Computed values

| Compound | Case | Functional | Shortest Sr–O bond distance to the ligand's carboxyl O [Å] | Longest Sr–O coordination bond length to a carboxyl donor atom [Å] | Minimum Sr–N(amine) bond distance [Å] | d<sub>max</sub>(Sr–N_amine) [Å] | Shortest Sr–O(water) distance [Å] | Greatest strontium–oxygen bond length to an aqua ligand [Å] |
|---|---|---|---|---|---|---|---|---|
| aqueous [Sr(C10H12N2O8)(H2O)3]²⁻ | tricapped trigonal prismatic, singlet, ligand bound by 2 amine N and 4 carboxyl O; ligand, in any protonation state: ethylenediaminetetraacetate | B3LYP-D4/C-PCM with no outer waters | 2.567 | 2.675 | 2.767 | 2.778 | 2.642 | 2.805 |